Formula & Symmetry & Functional & Elastic constant C44 [GPa] & Poisson's ratio (Hill average) & Longitudinal speed of sound in a polycrystal [km/s] & Transverse speed of sound in a polycrystal [km/s] & Elastic Debye temperature [K] \\
\hline
Li$_{2}$LaGaO$_{4}$ & I$\bar{4}$2m, #121 & MACE-MPA-0 (machine-learned potential) & 48.06 & 0.310 & 5.797 & 3.044 & 443.8 \\
ZrAu & P4/nmm, #129 & PET-OMAD-S (machine-learned potential) & 75.86 & 0.311 & 4.088 & 2.141 & 265.7 \\